Nb₂NaKO₆ (space group R3m, rhombohedral), sheared by +3.6% between the [0001] and [11̄00] axes
functional: DFT-PBE
remark: doubtful
hole mass (harmonic mean over directions): 1.619 m_e

ZrHf (space group R3̄m, rhombohedral)
functional: DFT-PBE
density of states within about 0.2 eV of the Fermi level: 1.529 states/eV per atom
mean Fermi velocity: 4.451 10⁵ m/s
shear modulus (Hill average): 36.80 GPa
Young's modulus (Hill average): 98.59 GPa
energy relative to the P-6m2 structure: 62.57 meV/atom
Poisson's ratio (Hill average): 0.340

VTaZrSi₆ (space group P2, monoclinic), under uniaxial strain of +1.5% in the [010] direction
functional: DFT-r2SCAN
volume: 14.7 Å³ per atom

In3GaPAs3 (space group R3m), -1.5% uniaxial strain along [11-20]
functional: PW91
energy relative to the unstrained cell: 1.383 meV/atom
uniaxial stress, positive in tension: -1.105 GPa